Q: What does r2SCAN give for cubic MgTiOsIr [F-43m]?
A: The shear modulus is 97 GPa and the Young's modulus is 252 GPa.

Task: estimate the r2SCAN+U result for triclinic Co8OsO4(SO4)7 [P1].
Answer: shear modulus 44 GPa and Young's modulus 113 GPa